- tetragonal KNaAl2Te4 (space group I422), +3% uniaxial strain along [001]: DFT-PBEsol energy relative to the unstrained cell 5.347 meV/atom, uniaxial stress, positive in tension 1.930 GPa
- Cs2Sn4Cl5Br5 (space group Cm), -1.2% uniaxial strain along [100]: DFT-PBE energy relative to the unstrained cell 0.338 meV/atom, uniaxial stress, positive in tension -0.146 GPa
- tetragonal BaCaSn2O6 (space group P4/mmm), -2.4% biaxial strain in the (001) plane: DFT (LDA) (remark: doubtful) energy relative to the unstrained cell 19.86 meV/atom
- ilmenite-type ZnSnO3 (space group R-3), +1% biaxial strain in the (10-10) plane: rigid-ion Morse (force field) energy relative to the unstrained cell 1.727 meV/atom, mean in-plane stress, positive in tension 2.389 GPa
- cubic La2O3 (space group Ia-3), +1.6% biaxial strain in the (111) plane: r2SCAN+D3(BJ) energy relative to the unstrained cell 5.440 meV/atom, mean in-plane stress, positive in tension 2.933 GPa
- orthorhombic GeSi2O6 (space group C222), +1% uniaxial strain along [010]: rigid-ion Morse (force field) energy relative to the unstrained cell 0.496 meV/atom, uniaxial stress, positive in tension 1.074 GPa
- tetragonal AuNiO2 (space group P-4m2), +3.6% uniaxial strain along [110]: PET-OMat-S (machine-learned potential) energy relative to the unstrained cell 0.899 meV/atom, uniaxial stress, positive in tension 0.634 GPa
- orthorhombic NbMo3S8 (space group Imm2), +0.5% biaxial strain in the (001) plane: PBE+D3(BJ) energy relative to the unstrained cell 0.249 meV/atom, mean in-plane stress, positive in tension 0.711 GPa
- cubic RuTe2 (space group Pa-3), +3% biaxial strain in the (001) plane, other dimensions held: PET-OMat-S (machine-learned potential) energy relative to the unstrained cell 32.69 meV/atom, mean in-plane stress, positive in tension 7.187 GPa
- cubic Ta3Sn (space group Pm-3n), +2.4% biaxial strain in the (001) plane: MACE-MPA-0 (machine-learned potential) energy relative to the unstrained cell 20.26 meV/atom, mean in-plane stress, positive in tension 7.036 GPa
- hexagonal TiMo3N4 (space group P-6m2), +1.6% uniaxial strain along [11-20]: MACE-MPA-0 (machine-learned potential) energy relative to the unstrained cell 3.582 meV/atom, uniaxial stress, positive in tension 7.189 GPa
- tetragonal BaSrF4 (space group P4/nmm), +0.5% biaxial strain in the (001) plane: SevenNet-0 (machine-learned potential) energy relative to the unstrained cell 0.336 meV/atom, mean in-plane stress, positive in tension 0.575 GPa
- hexagonal Ga3V3N8 (space group P-6), +1.6% uniaxial strain along [11-20], other dimensions held: MACE-MPA-0 (machine-learned potential) energy relative to the unstrained cell 1.358 meV/atom, uniaxial stress, positive in tension 2.080 GPa
- rhombohedral Sb2Se2Te (space group R3m), +2% biaxial strain in the (0001) plane, other dimensions held: PET-MAD-S 1.6+D3(BJ) (machine-learned potential) energy relative to the unstrained cell 6.634 meV/atom, mean in-plane stress, positive in tension 1.780 GPa
- BaSrO2 (space group R-3m), +2.25% shear strain between [0001] and [11-20]: rigid-ion Morse (force field) energy relative to the unstrained cell 1.517 meV/atom, shear stress 1.149 GPa
- monoclinic Ga7AlP3As5 (space group Cm), +1.6% biaxial strain in the (001) plane, other dimensions held: PET-OMAD-S+D3(BJ) (machine-learned potential) energy relative to the unstrained cell 5.785 meV/atom, mean in-plane stress, positive in tension 2.643 GPa